DFT results

PBEsol predicts that Si: the Si(001) surface with 1 As, 1 Si and 2 H added, structure 846a25 has an energy from the start of -0.23 eV.